Calculated properties

| crystal | space group | functional | average volume per atom [A^3/atom] |
|---|---|---|---|
| Mg3O2Se | P-3m1 | SevenNet-l3i5 (machine-learned potential) | 13.4 |
| gamma-indium monoselenide | R3m, No. 160 | SevenNet-0+D3(BJ) (machine-learned potential) | 29.8 |